Calculated properties

r²SCAN+rVV10 run on Sc5Te6 in P-3m1, no. 164 finished: K_0 = 56 GPa
r2SCAN meta-GGA run on LaAu9Bi2 in R-3m finished: K_0 = 112 GPa
r2SCAN meta-GGA run on Al2Ga2Mg in I4/mmm, no. 139 finished: K_0 = 68 GPa
r2SCAN meta-GGA run on Ga2NiHo in Cmcm, no. 63 finished: K_0 = 105 GPa
r²SCAN+rVV10 run on Sc3LaTe6 in P21/m, no. 11 finished: K_0 = 54 GPa
r2SCAN meta-GGA run on β-ZrSi in Cmcm finished: K_0 = 150 GPa
r²SCAN+U run on MnBa2O4 in Pnma, no. 62 finished: K_0 = 71 GPa
r2SCAN meta-GGA run on K3C2O6 in Pnnm, no. 58 finished: K_0 = 27 GPa